DFT results

r²SCAN+rVV10 run on WSSe bilayer (SeWS/SWSe from the bottom) with AbA AbA registry, at -2% biaxial strain, sites lettered from the bottom, anions in capitals (remark: not checked against measurements) finished: energy difference ΔE with respect to the AbA BcB stacking order = 67.03 meV per unit cell, vdW gap d_vdW (atomic plane to atomic plane) = 3.705 Å